Simulation summary

When cesium silver barium chloride (Cs2Ag2BaCl6) (space group C2/m) is calculated with r2SCAN+rVV10, the 3p orbital population per Cl atom (occupied states) is 5.7 and the VBM-referenced center of mass of the occupied Cl 3p partial DOS is -1.98 eV.